First-principles data

PBEsol run on B11 AuTi finished: lowest zone-centre optic mode frequency (negative when imaginary) = 105.2 cm^-1